Computed values

formula, space group, theory, net magnetization [Bohr magnetons per atom]
O6 Pd1 Ra2 U1, I4/m, r2SCAN+rVV10, 0.00
Lu2CuRuO6, P21/c, HSE, 0.00
Ca1 N2 V1, P4/nmm, r²SCAN, 0.25
Nb2CS MAX phase, -, r2SCAN+rVV10, 0.00